crystal; space group; functional; calculated smallest direct gap [eV]; lab value
HfZr3O8; Pm; HSE06@PBE; 6.322; -
SnSi3; C2/m; SCAN; 0.782; -
wurtzite zinc oxide; P6_3mc; GW (G0W0@PBEsol); 1.880; band gap = 3.2 eV (wurtzite)
27R-silicon carbide; R3m; HSE06+D4; 4.205; SiC (cubic, F-43m): smallest direct gap = 6.0 eV (300 K)